[r²SCAN] (11-20)-oriented ZrHfSbAs surface (space group P-3m1), 7.7 Å thick film: DOS within ~0.2 eV of E_F = 0.655 states/eV per atom
[HSE06] (10-11)-oriented Cu2Ni2Ru surface (space group R-3m), 8.8 Å thick film: DOS within ~0.2 eV of E_F = 0.552 states/eV per atom
[PBEsol+SOC] IrCr (space group P4/mmm): DOS within ~0.2 eV of E_F = 0.953 states/eV per atom
[GGA-PBEsol] (100)-oriented ZnPdSrGe2 surface (space group I-4m2), 8.5 Å thick film (remark: doubtful): DOS within ~0.2 eV of E_F = 0.436 states/eV per atom
[r²SCAN] Ag2In (space group Pnma), (010) surface, 4.2 Å film (remark: doubtful): DOS within ~0.2 eV of E_F = 0.261 states/eV per atom
[HSE06] AlSr, (10-10) surface slab, about 12 Å thick, with zinc in place of the outermost aluminum: DOS within ~0.2 eV of E_F = 0.666 states/eV per atom
[r2SCAN+SOC] (11-20)-oriented AuBa2Si surface (space group R3m), 4.4 Å thick film (remark: doubtful): DOS within ~0.2 eV of E_F = 0.665 states/eV per atom
[HSE06] (100)-oriented Al3Pt surface (space group Pnma), 13.7 Å thick film: DOS within ~0.2 eV of E_F = 0.276 states/eV per atom
[rVV10] (10-10)-oriented Au2U surface (space group P6/mmm), 16.6 Å thick film (remark: not the ground state): DOS within ~0.2 eV of E_F = 1.551 states/eV per atom, spin polarization near E_F = 71.63 %, maximum site-projected spin moment = 2.483 μ_B
[r²SCAN] Co2Pt, (110) film, about 7 Å thick ({100} on the underlying cubic axes), with Ni for the outermost Co: DOS within ~0.2 eV of E_F = 1.120 states/eV per atom, spin polarization near E_F = -62.33 %, maximum site-projected spin moment = 2.101 μ_B
[r2SCAN+SOC] Y6GeTe3Se2 (space group C2/m), (010) surface, 12.4 Å film: DOS within ~0.2 eV of E_F = 0.567 states/eV per atom
[HSE06+D3(BJ)] Sn2NbS6 (space group R-3): DOS within ~0.2 eV of E_F = 0.212 states/eV per atom
[r2SCAN+rVV10] (010)-oriented Au2CoLa5 surface (space group Pbam), 12.4 Å thick film: DOS within ~0.2 eV of E_F = 0.939 states/eV per atom
[GGA-PBEsol] (10-10)-oriented AlZn2Y4Mg surface (space group R-3m), 4.4 Å thick film: DOS within ~0.2 eV of E_F = 1.115 states/eV per atom
[GGA-PBEsol] (100)-oriented AuRhFe2 surface (space group I4/mmm), 3.8 Å thick film: DOS within ~0.2 eV of E_F = 1.050 states/eV per atom, spin polarization near E_F = -47.01 %, maximum site-projected spin moment = 2.956 μ_B
[GGA-PBEsol] (010)-oriented Zr6N5O surface (space group C2/m), 14.5 Å thick film: DOS within ~0.2 eV of E_F = 0.495 states/eV per atom
[HSEsol] (010)-oriented NbTa11 surface (space group Cmmm), 20.9 Å thick film: DOS within ~0.2 eV of E_F = 1.008 states/eV per atom
[optB88-vdW] (101)-oriented Ti2Ge surface (space group P4/nmm), 9.7 Å thick film: DOS within ~0.2 eV of E_F = 1.303 states/eV per atom
[MVS] Fe2BaSe4 (space group I4/m) (remark: not the ground state; doubtful): DOS within ~0.2 eV of E_F = 0.803 states/eV per atom
[HSE03] RhWTi2 (space group P4/mmm): DOS within ~0.2 eV of E_F = 0.484 states/eV per atom, average Fermi velocity = 4.827 10⁵ m/s
[HSEsol+SOC] AuPtCa4, (101) surface slab, thickness ≈ 12 Å, indexed as {111} in the underlying cubic cell, Y substituted for the outermost Ca: DOS within ~0.2 eV of E_F = 0.724 states/eV per atom
[r²SCAN] (010)-oriented CuNiYLa surface (space group Amm2), 7.5 Å thick film: DOS within ~0.2 eV of E_F = 0.652 states/eV per atom
[r2SCAN+D3(BJ)] ZrTi3Te8 (space group R-3m), sheet, 2 layers (remark: doubtful): DOS within ~0.2 eV of E_F = 0.295 states/eV per atom
[r²SCAN] Ti3Ir2Pd (space group P4/mmm), (110) surface, 8.1 Å film: DOS within ~0.2 eV of E_F = 0.918 states/eV per atom
[r2SCAN+rVV10] (10-10)-oriented Sn8Co surface (space group P-62m), 13.9 Å thick film: DOS within ~0.2 eV of E_F = 0.547 states/eV per atom
[r²SCAN] (11-20)-oriented CoMgK2H6 surface (space group P-3m1), 11.5 Å thick film: DOS within ~0.2 eV of E_F = 0.303 states/eV per atom
[GGA-PBEsol] Co4Ni3 (space group Immm), (110) surface, 8.0 Å film: DOS within ~0.2 eV of E_F = 1.191 states/eV per atom, spin polarization near E_F = -76.49 %, maximum site-projected spin moment = 1.817 μ_B
[LDA] (11-20)-oriented InGeTe2 surface (space group R-3m), 4.3 Å thick film: DOS within ~0.2 eV of E_F = 0.326 states/eV per atom
[r2SCAN+SOC] Sn2ZnHf6 (space group P-62m): DOS within ~0.2 eV of E_F = 0.704 states/eV per atom
[r²SCAN] EuAuAs (space group P63/mmc), (11-20) surface, 4.4 Å film: DOS within ~0.2 eV of E_F = 1.464 states/eV per atom, spin polarization near E_F = 98.80 %, maximum site-projected spin moment = 6.875 μ_B
[vdW-DF-cx] SrAgIn (space group P-62m), (10-10) surface, 20.2 Å film: DOS within ~0.2 eV of E_F = 0.575 states/eV per atom
[r2SCAN+rVV10] (10-11)-oriented tricopper germanide surface (space group P63/mmc), 12.2 Å thick film: DOS within ~0.2 eV of E_F = 0.295 states/eV per atom